Computed values

[DFT (PBEsol)] orthorhombic CuSrO2, [010] axis strained uniaxially by +1% (remark: doubtful): volume per atom = 13.2 Å³/atom
[DFT (PBEsol)] Mn7Fe2 (space group P-62m, hexagonal): volume per atom = 10.2 Å³/atom